First-principles data

r2SCAN on HSE06 geometries gives the complex formed by a Li-for-Mg substitution and an O vacancy in periclase (magnesia) (charge 0, spin 1/2, about C4v symmetry, nucleus: Mg with 5 O at 2.03 to 2.09 Å, with the most spin) (remark: the isotropic part lacks core polarization) a ²⁵Mg Fermi contact term a_iso of -15.5 MHz and an anisotropic ²⁵Mg hyperfine coupling constant b (A∥ = a + 2b) of -1.86 MHz.
r2SCAN with half a core hole predicts that an O atom (neighbours Ga at 1.87 Å (which has 5 O), Ga at 1.91 Å (5 O), In at 2.25 Å (6 O)) in amorphous In-Ga oxide (In:Ga = 1:1) (defect-free, quenched sample 6, 1 eV broadening, energy scale calibrated to ZnO's measured peak) (remark: not checked against measurements; a learned potential made the glass) has a peak absorption cross section at the oxygen K edge (1st peak out of 3) of 0.84 Mb, a X-ray absorption cross-section σ at the 2nd of 3 O K-edge peaks of 0.96 Mb and an O K-edge XAS peak height (absolute cross section, 3rd of 3 peaks) of 1.13 Mb.
LAK on r2SCAN geometries predicts that an O atom (bonded to 3 In and 1 Zn; 2.98 Å from the defect) at an O vacancy holding one H (charge -1; as H on metal; the missing O was bonded to 3 In and 1 Zn; nearest metals In at 2.0 Å, Zn at 2.4 Å, In at 2.4 Å, In at 2.5 Å and Zn at 2.9 Å) in amorphous oxide with a metal composition of In:Ga:Zn = 2:1:3 (remark: such values missed their lab check; a learned potential made the glass; metals trap two of the electrons, and in HSE06 such forms are almost never as stable as charge +1; includes a lasting rearrangement of the glass) has an oxygen-17 quadrupolar coupling C_Q of 1.64 MHz.
r2SCAN ΔSCF gives an O atom (bonded to 1 Ti at 1.98 Å and 2 Hf at 2.12 Å; 2.4 Å from the defect's centre; 1.9 Å into the monoclinic HfO2(010) from the electrode's outer plane) at an O vacancy (4.1 Å into the monoclinic HfO2(010) from the electrode's outer plane) in a stack of stack of HfO₂ (monoclinic, (010) orientation) between TiN(001) electrodes with its oxygen content raised by 7.5 atoms/nm² (remark: atoms' shifts narrowly missed their lab check; one small model of the interface; includes a wider rearrangement of the stack; atoms move off their sites; the defect has rebonded away from its first site; a lower structure may be missing; the shift's zero is unsure by a few tenths of an eV) an O 1s binding energy shift referenced to the average in defect-free monoclinic HfO₂(010) at 3–5.5 Å from the metal of -0.19 eV.
rev-vdW-DF2 gives the reaction SiHCl* → SiH* + Cl* on Si/Ti-terminated Ti5Si3(0001) (remark: this method missed its lab check; the program warned about an electronic state; no saddle, and the path may rise further) a barrier along the proposed path, relative to the adsorbed reactant of 0.15 eV.
r2SCAN+rVV10 predicts that the etch step (*O)3SiF + HF(g) + NH3(g) → (*O)2SiF2 + *OH + NH3(g) (HF breaking the Si-O back bond, with NH3 as the proton's relay) on amorphous SiO₂ terminated with free OH groups at 1.4 per nm² (at the Si that starts bonded to F at 1.58, O at 1.63, O at 1.63 and O at 1.65 Å, whose 1.65 Å bond breaks, 1.45 nm² cell) (remark: one patch of a glass that a learned potential made; one site of one small amorphous model; the surface is metastable, as it has a lower form) has a ΔZPE for co-adsorption of both molecules prior to reaction of 0.16 eV and a zero-point contribution to ΔE_rxn from separated reactants to separated products of 0.12 eV.
r2SCAN+rVV10 predicts that an Os adatom on Rh(100) (remark: the program warned about an electronic state) has an energy change on swapping places with a surface atom of -0.766 eV.
harmonic transition-state theory on optB88-vdW//rev-vdW-DF2 gives the reaction Mo(CH2CHCH2)(Cp)* → Mo(Cp)* + CH2CHCH2* on Mo(111) (remark: the same calculation in rev-vdW-DF2 missed its lab check on barriers; an adsorbate's ring lies on the surface, and has nearly left its metal; the barrier may be too low, as DFT didn't follow the whole path) a 200 °C forward rate constant, log10(k/s⁻¹) of 10.0, a 300 °C forward rate constant, log10(k/s⁻¹) of 10.5 and a 400 °C forward rate constant, log10(k/s⁻¹) of 10.9.